At the RPBE//r²SCAN+rVV10 level, the ligand transfer F* + BCl3 → Cl* + BFCl2, which hands Cl to a top In atom (originally bonded to 6 F) on (01-12) InF3 surface (cell area 1.17 nm²) (remark: r2SCAN+rVV10 missed its lab check on barriers; a lower path may exist; the saddle may be that of another motion) shows a transition-state energy relative to the adsorbed products of 0.89 eV.